With PBE, we obtain for BiMn₂Sb (No. 187) a magnetisation μ0M in PBE of 0.89 T.

With PBE, we obtain for Ni₇Pd (No. 123) a magnetisation μ0M in PBE of 0.65 T.

With PBE, we obtain for As₂Co₂Mn₅Pt (No. 131) a magnetisation μ0M in PBE of 0.00 T.

Calculations on K2ReBr2Cl4 (I4/mmm) with PBE yield a magnetisation μ0M in PBE of 0.00 T.